Calculated properties

TASK run on extra O atom at an interstitial site near the amorphous SiO2/amorphous InGaZnO4 interface, host a-InGaZnO4, depth from interface 1: 3.7 Å, bonded neighbors: 1 O at q = +2, 2 Ga and 1 In at q = -2 (remark: one site in one model; shallow levels aren't counted; includes a wider rearrangement of the stack; the defect moves or rebonds away from this site; its depth differs with its charge) finished: stable charge with the Fermi level at the VBM of amorphous InGaZnO4 = 2 e, stable charge with the Fermi level at the CBM of amorphous InGaZnO4 = -2 e